Computed values

- AlGa3N4 (Pmn21, no. 31): HSE06 hybrid DFT average volume per atom 11.1 Å³ per atom
- strontium fluoride (P63/mmc, no. 194): HSE06+D3 HSE06 differential Raman cross section per unit volume of the most intense peak above 50 cm⁻¹ 11.5 10⁻⁹ per cm and steradian, HSE06 Raman efficiency summed over all non-longitudinal modes above 50 cm⁻¹ 35.6 10⁻⁹ per cm and steradian, area of the dominant Raman line normalised to that of the whole spectrum, from the HSE06 hybrid functional 32 %, maximum phonon frequency ω_max at Γ (HSE06, no NAC) 449 cm-1; vs measured: SrF2 (fluorite, Fm-3m): highest zone-centre phonon = 383 cm⁻¹ (300 K)
- TmAcSc2O6 (Pmc21): r2SCAN meta-GGA density ρ 7.48 g/cm^3, ΔE vs. competing phases 58 meV/atom
- LaLi3At6 (C2/m, no. 12): r²SCAN+rVV10 density ρ 6.35 g/cm^3, ΔE vs. competing phases 28 meV/atom